Simulation summary

orthorhombic Ca2PaN3 (Cmcm, orthorhombic), (1 1 1) facet by r²SCAN -> E_vac − E_VBM 3.11 eV
Zn2PtO4 (Imma), (101) surface by r²SCAN -> E_vac − E_VBM 4.49 eV
monoclinic WO2 (P21/c), (100) surface by r2SCAN+U -> E_vac − E_VBM 4.69 eV
hexagonal calcium monoselenide (P63/mmc, hexagonal), (10-10) facet by r²SCAN -> E_vac − E_VBM 5.30 eV
Lu2Mn2O7 (Fd-3m), (211) surface by r²SCAN -> E_vac − E_VBM 5.33 eV
Hg(NO3)2 (P-3), (0001) surface by r2SCAN+D4 -> E_vac − E_VBM 7.36 eV
KTlGa2S4 (C2/c), (001) surface by r²SCAN -> E_vac − E_VBM 5.82 eV
Mg2PdF6 (P42/mnm), (110) surface by r²SCAN -> E_vac − E_VBM 7.16 eV
monoclinic SnIrI5 (P21, monoclinic), (0 0 1) facet by r²SCAN -> E_vac − E_VBM 6.28 eV
trigonal GeSbBr (P-3m1, trigonal), (0001) facet by r2SCAN+D4 -> E_vac − E_VBM 5.99 eV
Li2Ca3Mg2Al2N6 (P21/c), (10-2) surface by r2SCAN+rVV10 -> E_vac − E_VBM 3.44 eV
hexagonal molybdenum(IV) telluride (P-62c, hexagonal), (0001) facet by r2SCAN+rVV10 -> E_vac − E_VBM 5.08 eV; vs observed: MoTe2 (P63/mmc): ionisation energy = 4.9 eV ((0001) face, photoemission)
tetragonal Mg2NiF6 (P42/mnm, tetragonal), (1 1 0) facet by r²SCAN -> E_vac − E_VBM 7.10 eV
monoclinic Rb2GdScO4 (P2/m, monoclinic), (1 1 1) facet by r2SCAN+rVV10 -> E_vac − E_VBM 3.47 eV
orthorhombic BaSiTeSe2 (Pnma, orthorhombic), (0 0 1) facet by r²SCAN -> E_vac − E_VBM 5.01 eV
BaScN3 (Cmme), (001) surface by r2SCAN+rVV10 -> E_vac − E_VBM 2.09 eV
hexagonal LiPb3SiSe4Br3 (P63, hexagonal), (10-10) facet by r²SCAN -> E_vac − E_VBM 5.24 eV
orthorhombic Mg5N2Te2 (Pbam, orthorhombic), (0 1 0) facet by r2SCAN+rVV10 -> E_vac − E_VBM 4.60 eV
cubic ZrIrSb (F-43m, cubic), (1 1 0) facet by r²SCAN -> E_vac − E_VBM 4.15 eV
orthorhombic rubidium metatitanate (Cmce, orthorhombic), (0 1 0) facet by r²SCAN -> E_vac − E_VBM 3.98 eV
KSn2I4Cl (Cmcm), (130) surface by r²SCAN -> E_vac − E_VBM 5.69 eV
trigonal Cd3Ga3SbSi2O14 (P321, trigonal), (10-10) facet by GGA-PBEsol -> E_vac − E_VBM 7.09 eV
orthorhombic tantalum disulphide (Ama2, orthorhombic), (1 0 0) facet by r2SCAN+rVV10 -> E_vac − E_VBM 6.11 eV
orthorhombic ordered Cd0.75Zn0.25Te (Pmn21, orthorhombic), (2 1 0) facet by r2SCAN+rVV10 -> E_vac − E_VBM 5.50 eV